| Formula | Space group | Theory | Shear modulus [GPa] | Young's modulus [GPa] |
|---|---|---|---|---|
| Hf2CoAs | P21/m, No. 11 | r2SCAN | 87 | 219 |